Calculated properties

We ran r2SCAN on Bi2ScAlO6 in R3 (-0.75% biaxial strain in the (0001) plane) (remark: without LO-TO splitting) and found that its highest phonon wavenumber at q = 0 (without LO–TO splitting) is 725 cm-1.

When Sc2NbPt6Ni3 in C2/m is calculated with vdW-DF-cx (remark: doubtful: it includes the strain energy of another functional's geometry), the energy of mixing ΔE_mix (reference states: ScPt2Ni and NbPt2Ni, both in space group P4/mmm) is -74.19 meV/atom.